Calculated properties

[PBEsol, harmonic] BeLiSb (space group P63mc), element: Sb: softest optical mode frequency at q = 0 in GGA-PBEsol (negative if unstable) = 94 cm^-1, PBEsol maximum zone-center phonon frequency without the nonanalytic term = 461 cm^-1, lowest cell-doubling zone-boundary phonon frequency from PBEsol (imaginary frequencies given as negative) = 67 cm^-1, GGA-PBEsol frequency of the leading phonon instability (negative, 0 if absent) = 0 cm^-1, ω_max (PBEsol phonons) = 502 cm^-1, average phonon wavenumber in GGA-PBEsol = 270 cm^-1
[LDA] Sb4SeTe2 (space group R-3m), temperature: 300, doping: 20: two-signed Seebeck coefficient at 300 K = 0 uV/K
[r²SCAN] S4Tl3V (space group I-43m), temperature: 600, doping: 21: m*_cond (n-type, n = 10²¹ cm⁻³, T = 600 K) = 3.00 m_0, Nv*K* at 600 K for an electron density of 10²¹ cm⁻³ = 2.0, (S²σ)_max for electron doping along the highest-PF axis (CRTA, τ = 10 fs, T = 600 K) = 37.3 μW/(cm K²), inertial (conductivity) effective mass at 10²¹ holes/cm³ and 600 K = 2.61 m_0, Nv*K* (p = 10²¹ cm⁻³, T = 600 K) = 3.0, best-axis power factor S²σ at optimal hole doping at 600 K for a relaxation time of 10 fs = 50.1 μW/(cm K²)
[PBE] B4Mn3 (space group Immm): ρ = 6.21 g/cm³, energy relative to the most stable decomposition products = 36 meV per atom, cohesive energy (E_coh) = 5.65 eV atom⁻¹, total density of states (TDOS) at EF = 0.37 per eV per atom; vs measured: density = 5.99 g/cm³ (X-ray density)